{"compound": "tetragonal cesium copper titanium selenide (Cs₂Cu₂TiSe₄)", "space_group": "P4₂/mcm, no. 132", "system": "temperature: 300 K", "method": "r2SCAN+rVV10", "lattice thermal conductivity (a) [W/(m K)]": 2.1, "lattice thermal conductivity (b) [W/(m K)]": 2.1, "lattice thermal conductivity (c) [W/(m K)]": 1.4}
{"compound": "hexagonal BaGeTeO₆", "space_group": "P-6c2, no. 188", "system": "temperature: 300 K", "method": "r²SCAN", "lattice thermal conductivity [W/(m K)]": 9.8, "isotopically pure lattice thermal conductivity [W/(m K)]": 10, "lattice thermal conductivity in 100 nm grains [W/(m K)]": 6.2, "lattice thermal diffusivity [mm²/s]": 4.7, "isochoric heat capacity [MJ/(m³ K)]": 2.07, "heat capacity weighted anharmonic linewidth percent of frequency": 1.0}
{"compound": "orthorhombic yttrium magnesium scandium selenide (YMgScSe₄)", "space_group": "Imma, no. 74", "system": "temperature: 600 K", "method": "r2SCAN+rVV10", "lattice thermal conductivity [W/(m K)]": 2.7, "isotopically pure lattice thermal conductivity [W/(m K)]": 2.7, "lattice thermal conductivity in 100 nm grains [W/(m K)]": 1.8, "lattice thermal diffusivity [mm²/s]": 1.7, "isochoric heat capacity [MJ/(m³ K)]": 1.56, "heat capacity weighted anharmonic linewidth percent of frequency": 2.8}
{"compound": "tetragonal intermetallic Mn₁₁Pd₂₁", "space_group": "P4/mmm, no. 123", "system": "temperature: 600 K", "method": "r²SCAN", "remark": "metallic, and in good metals electrons carry most of the heat; the lattice part leaves out scattering by electrons, so may be too high", "lattice thermal conductivity (a) [W/(m K)]": 2.1, "lattice thermal conductivity (b) [W/(m K)]": 2.1, "lattice thermal conductivity (c) [W/(m K)]": 2.5}
{"compound": "Zr3AlN", "space_group": "Cmcm", "system": "at 600 K", "method": "r²SCAN", "remark": "metallic, and in good metals electrons carry most of the heat; by r2SCAN, their part is 23 W/(m K) at 300 K; the lattice part leaves out scattering by electrons, so may be too high", "lattice thermal conductivity (a) [W/(m K)]": 8.9, "lattice thermal conductivity (b) [W/(m K)]": 6.0, "lattice thermal conductivity (c) [W/(m K)]": 8.3}
{"compound": "tetragonal AgInGeS₄", "space_group": "I-4, no. 82", "system": "temperature: 300 K", "method": "r2SCAN+rVV10", "lattice thermal conductivity [W/(m K)]": 1.9, "isotopically pure lattice thermal conductivity [W/(m K)]": 1.9, "lattice thermal conductivity in 100 nm grains [W/(m K)]": 1.2, "lattice thermal diffusivity [mm²/s]": 1.2, "isochoric heat capacity [MJ/(m³ K)]": 1.55, "heat capacity weighted anharmonic linewidth percent of frequency": 2.3}
{"compound": "YCrS3", "space_group": "Pnma", "system": "at 300 K", "method": "r²SCAN", "lattice thermal conductivity (a) [W/(m K)]": 3.8, "lattice thermal conductivity (b) [W/(m K)]": 2.7, "lattice thermal conductivity (c) [W/(m K)]": 2.4}
{"compound": "monoclinic ordered FeSe₁.₅S₀.₅", "space_group": "Pm, no. 6", "system": "temperature: 300 K", "method": "r²SCAN", "lattice thermal conductivity (a) [W/(m K)]": 20, "lattice thermal conductivity (b) [W/(m K)]": 28, "lattice thermal conductivity (c) [W/(m K)]": 20}
{"compound": "triclinic copper gold fluoride (CuAuF₄)", "space_group": "P-1, no. 2", "system": "temperature: 300 K", "method": "r²SCAN", "lattice thermal conductivity [W/(m K)]": 1.5, "isotopically pure lattice thermal conductivity [W/(m K)]": 1.5, "lattice thermal conductivity in 100 nm grains [W/(m K)]": 1.3, "lattice thermal diffusivity [mm²/s]": 0.58, "isochoric heat capacity [MJ/(m³ K)]": 2.60, "heat capacity weighted anharmonic linewidth percent of frequency": 4.8}
{"compound": "monoclinic silver bismuth cadmium oxide (Ag₃BiCd₂O₆)", "space_group": "C2/m, no. 12", "system": "temperature: 300 K", "method": "r²SCAN", "lattice thermal conductivity [W/(m K)]": 5.2, "isotopically pure lattice thermal conductivity [W/(m K)]": 5.2, "lattice thermal conductivity in 100 nm grains [W/(m K)]": 3.0, "lattice thermal diffusivity [mm²/s]": 2.3, "isochoric heat capacity [MJ/(m³ K)]": 2.23, "heat capacity weighted anharmonic linewidth percent of frequency": 3.0}
{"compound": "monoclinic Na₂Cu₂TeO₆", "space_group": "C2/m, no. 12", "system": "temperature: 300 K", "method": "r²SCAN", "lattice thermal conductivity (a) [W/(m K)]": 6.4, "lattice thermal conductivity (b) [W/(m K)]": 11, "lattice thermal conductivity (c) [W/(m K)]": 4.1}
{"compound": "triclinic ordered In₀.₅Ga₁.₅O₃", "space_group": "P-1, no. 2", "system": "temperature: 600 K", "method": "r²SCAN", "lattice thermal conductivity (a) [W/(m K)]": 7.2, "lattice thermal conductivity (b) [W/(m K)]": 4.6, "lattice thermal conductivity (c) [W/(m K)]": 5.7}
{"compound": "ZnAl2Te2Se2", "space_group": "P1", "system": "at 300 K", "method": "r2SCAN+rVV10", "lattice thermal conductivity [W/(m K)]": 7.5, "isotopically pure lattice thermal conductivity [W/(m K)]": 7.8, "lattice thermal conductivity in 100 nm grains [W/(m K)]": 3.7, "lattice thermal diffusivity [mm²/s]": 5.3, "isochoric heat capacity [MJ/(m³ K)]": 1.42, "heat capacity weighted anharmonic linewidth percent of frequency": 0.76}
{"compound": "orthorhombic HoAsSe", "space_group": "Pnma, no. 62", "system": "temperature: 600 K", "method": "r²SCAN", "remark": "metallic, and in good metals electrons carry most of the heat; the lattice part leaves out scattering by electrons, so may be too high", "lattice thermal conductivity [W/(m K)]": 2.7, "isotopically pure lattice thermal conductivity [W/(m K)]": 2.8, "lattice thermal conductivity in 100 nm grains [W/(m K)]": 2.4, "lattice thermal diffusivity [mm²/s]": 1.5, "isochoric heat capacity [MJ/(m³ K)]": 1.87, "heat capacity weighted anharmonic linewidth percent of frequency": 1.8}
{"compound": "Ca2Si5N8", "space_group": "Cc", "system": "at 300 K", "method": "r²SCAN", "lattice thermal conductivity [W/(m K)]": 6.2, "isotopically pure lattice thermal conductivity [W/(m K)]": 6.3, "lattice thermal conductivity in 100 nm grains [W/(m K)]": 3.9, "lattice thermal diffusivity [mm²/s]": 3.0, "isochoric heat capacity [MJ/(m³ K)]": 2.07, "heat capacity weighted anharmonic linewidth percent of frequency": 1.3}
{"compound": "monoclinic niobium sulfide (NbS₄)", "space_group": "C2/c, no. 15", "system": "temperature: 600 K", "method": "r2SCAN+rVV10", "lattice thermal conductivity [W/(m K)]": 2.8, "isotopically pure lattice thermal conductivity [W/(m K)]": 2.8, "lattice thermal conductivity in 100 nm grains [W/(m K)]": 2.3, "lattice thermal diffusivity [mm²/s]": 1.6, "isochoric heat capacity [MJ/(m³ K)]": 1.77, "heat capacity weighted anharmonic linewidth percent of frequency": 2.6}